Formula & System & Functional & Remark & E_seg at the most stable site (reference: most stable site in bulk Mo, negative = bound) [eV] \\
\hline
Ag at the Σ3 (112)[1-10] symmetric tilt grain boundary (coherent twin) in bcc Mo & 1.37 solute atoms per nm² & RPBE & the same calculation in r2SCAN missed its lab check & -0.36 \\